Computed values

Task: estimate the SCAN result for RhCoLi2O4 in C2/m.
Answer: m_e* 1.65 m_0